DFT results

crystal	symmetry	method	formation energy [eV/atom]
monoclinic BiSb3Te6	#6	LDA	-0.14